First-principles data

- tin antimonide (SnSb) in #123: LAK average DOS within approximately ±0.2 eV of the Fermi level 0.570 states/eV per atom
- GdPd2P2 in #139: DFT (PBE) (remark: doubtful) average DOS within approximately ±0.2 eV of the Fermi level 0.356 states/eV per atom, DOS spin polarization near EF -17.47 %
- TaNbCo6 in P4/mmm: rSCAN average DOS within approximately ±0.2 eV of the Fermi level 0.827 states/eV per atom
- Si5Ge3Sn2 in #160: DFT (r2SCAN) average DOS within approximately ±0.2 eV of the Fermi level 0.173 states/eV per atom